DFT results

The recoil ejection of H2O from the surface of α-cristobalite SiO2(101) with 4.9 single silanols per nm², then modified (added HCl: 0.6 per nm²) (kick along the outward normal to the group H2O as a whole, which has no covalent bonds to the surface and whose O lies 0.34 Å below the highest atom, 1.63 nm² cell at 0 K) was studied in r2SCAN molecular dynamics (remark: not checked against measurements; may be off, as the trajectory didn't conserve energy well), where its outward kinetic energy left to the H2O once it has escaped (estimated after a recoil of 0.7042 eV) equals 0.02 eV.